Crystal, Case, Method, Distance from the Ar solute to the nearest Mo atom [Å], Ar solute charge from Bader analysis [e], Voronoi cell volume of the Ar solute [Å³]
Ar at the Σ13 (431)[-111] symmetric tilt grain boundary in bcc Mo, "most stable site, one solute atom per 1.01 nm²", r2SCAN, 2.56, -0.22, 19.2